{"compound": "hexagonal BaAuSi", "space_group": "No. 187", "method": "rev-vdW-DF2", "mean density of states in a window of roughly ±0.2 eV centred on EF [states/eV per atom]": 0.779, "mean Fermi velocity ⟨vF⟩ [10⁵ m/s]": 3.947}
{"compound": "cubic RbBTiO4", "space_group": "No. 216", "method": "DFT (r2SCAN)", "crystal density [g/cc]": 3.199, "⟨dNN⟩ [Å]": 1.752, "lattice parameter a [Å]": 7.560, "average distance from the Rb site to its 4 nearest neighbors [Å]": 3.110}
{"compound": "orthorhombic MgZnGeO4", "space_group": "No. 36", "method": "rigid-ion Morse (force field)", "highest Γ-point phonon frequency of the simulation cell [cm⁻¹]": 830.4}
{"compound": "HHgCl3", "space_group": "P-1", "method": "PET-MAD-S 1.6+D3(BJ) (machine-learned potential)", "bulk modulus [GPa]": 10}